First-principles data

Compound & System & Method & Quadrupole coupling eQVzz/h of ¹¹B [MHz] & Field-gradient asymmetry η & Net spin on the atom (in its Voronoi cell) [electrons] & Net p spin on the atom (in its PAW sphere) [electrons] \\
\hline
cubic boron nitride & Be_B-Be_B associate, charge -1, spin 1/2, about C2v symmetry, nucleus: B with 4 N at 1.55 to 1.58 Å, 3.96 Å from the atom with the most spin, mean of 2 alike & DFT-HSE06 & -0.27 & 0.76 & 0.006 & 0.004 \\